Computed values

crystal & symmetry & method & result \\
\hline
B₂F₈Ra & #12 & HSE & calculated least direct gap 10.43 eV; calculated band gap with spin-orbit coupling 10.41 eV; calculated least direct gap with spin-orbit coupling 10.44 eV \\
Mo6GaGe & Pm-3 & r²SCAN & colour CIELAB (L*) 81; colour CIELAB (a*) -1; colour CIELAB (b*) 0.00; colour CIELAB (C*) 1 \\
Cs2Cu2HfSe4 & C222 & r2SCAN+rVV10 & volume 27.9 Å³ per atom \\
CuMnVO4 & Cmcm & r2SCAN+U & mean spins with what they induce (Mn) 5 μB \\
Ag₂AtF·H₂O & #4 & r2SCAN+rVV10 & volume 16.1 Å³ per atom \\
PuBr₃·6H₂O & #13 & r2SCAN+rVV10 & net moment 0.23 μB per atom \\
Fe₂Ir₆Ni & #136 & r²SCAN & net moment 0.00 μB per atom \\
AgBr₆NaPu & #163 & r2SCAN+U & energy of formation -1.38 eV per atom \\